First-principles data

According to r2SCAN, Cl on O's site in amorphous In-Zn oxide (In:Zn = 1:3) (at an O site originally bonded to In at 2.08 Å, In at 2.11 Å, Zn at 2.15 Å, In at 2.35 Å, Fermi level at the conduction band minimum, against ½Cl2 and ½O2) (remark: a learned potential made the glass; not checked against measurements; one site in one model) has a ΔE$_{f}$ (charge +1) of 1.13 eV.

At the optB88-vdW//rev-vdW-DF2 level, Co(CH$_{3}$NC(CH$_{2}$)NCH$_{3}$) adspecies on the Si-terminated (111) surface of CoSi$_{2}$ (remark: the same calculation in rev-vdW-DF2 missed its lab check) shows a reaction energy to form it from solid cobalt and gaseous CH$_{4}$, NH$_{3}$ and H$_{2}$ of 3.60 eV.

According to rev-vdW-DF2, Mo(CO)5 adsorbed on Si-terminated hexagonal MoSi2(10-11) (remark: this method missed its lab check; the surface itself rearranges) has a reaction energy to form it from solid molybdenum and gaseous CH$_{4}$, H$_{2}$O and H$_{2}$ of 7.97 eV.

At the rev-vdW-DF2 level, Zn(acac) adsorbed on Ru(0001) (acac: acetylacetonate) (remark: this method missed its lab check) shows a reaction energy to form it from solid zinc and gaseous CH$_{4}$, H$_{2}$O and H$_{2}$ of 3.33 eV.

According to r2SCAN, an O vacancy defect near the interface of an amorphous Al$_{2}$O$_{3}$ film with a β-Ga$_{2}$O$_{3}$(-201) substrate (0.8 Å into the β-Ga2O3 from interface 2, at a site bonded to 3 Ga, Fermi level at the VBM of β-Ga2O3, against O2 molecules) (remark: one site in one model; includes a wider rearrangement of the stack; not checked against measurements) has a ΔE$_{f}$, charge state +2 of 0.35 eV.

According to RPBE//rev-vdW-DF2, SiClCH3 adsorbed on δ-Ni2Si(100) (b < a < c setting) with Ni termination (remark: the same calculation in rev-vdW-DF2 missed its lab check; some starts fell apart, so it may be short-lived) has a formation energy referenced to gas-phase CH$_{4}$, SiH$_{4}$, HCl and H$_{2}$ of -0.95 eV.

At the r2SCAN level, nitrogen vacancy near the interface of silicon (001) with Si$_{4}$O$_{5}$N$_{2}$ (3.0 Å into the a-Si$_{4}$O$_{5}$N$_{2}$ layer from interface 2, bonded to 3 Si, E$_{F}$ at E$_{V}$(Si), reference: N$_{2}$ molecules) (remark: one site in one model; the defect moves or rebonds away from this site; not checked against measurements) shows a ΔE$_{f}$, charge state +1 of 3.23 eV and a ΔE$_{f}$, charge state -1 of 3.80 eV.

At the HSE06 level, N on O's site in amorphous In-Ga-Zn oxide (In:Ga:Zn = 2:2:1) (at an O site originally bonded to Ga at 1.84 Å, Zn at 2.02 Å, In at 2.09 Å, Fermi level at the conduction band minimum, against ½N2 and ½O2) (remark: a learned potential made the glass; not checked against measurements, and a related check on crystals missed; one site in one model) shows a ΔE$_{f}$ (charge +1) of 5.48 eV and a ΔE$_{f}$ (charge -1) of 4.23 eV.

At the r²SCAN+rVV10//rev-vdW-DF2 level, MoCp(CO)2 adsorbed on Mo(321) (remark: the same calculation in rev-vdW-DF2 missed its lab check) shows a reaction energy to form it from solid molybdenum and gaseous CH$_{4}$, H$_{2}$O and H$_{2}$ of 5.40 eV.

According to RPBE//rev-vdW-DF2, Ti(CH2)(CH3) adsorbed on N/Ti-terminated TiN(100) (remark: the same calculation in rev-vdW-DF2 missed its lab check) has an E$_{f}$ [reference phases: Ti(s), CH$_{4}$(g), H$_{2}$(g)] of 2.78 eV.

At the HSE06 (relaxed in HSE06) level, O interstitial in amorphous In-Ga-Zn-O (In:Ga:Zn = 1:4:1) (at a site where it rests at charge 0 as a peroxide ion, with O bonded to Ga at 1.92 Å, Ga at 1.95 Å, and O bonded to Ga at 2.03 Å, Zn at 2.06 Å, Fermi level at the conduction band minimum, against ½O2) (remark: a learned potential made the glass; not checked against measurements, and a related check on crystals missed; one site in one model) shows a ΔE$_{f}$ (charge 0) of 0.76 eV, a ΔE$_{f}$ (charge -1) of 0.06 eV and a ΔE$_{f}$ (charge -2) of -1.26 eV.

At the RPBE//rev-vdW-DF2 level, TiF/C54-TiSi$_{2}$(131) (Si/Ti-terminated, axis convention a < b < c) (remark: the same calculation in rev-vdW-DF2 missed its lab check) shows an E$_{f}$ [reference phases: Ti(s), HF(g), H$_{2}$(g)] of -1.99 eV.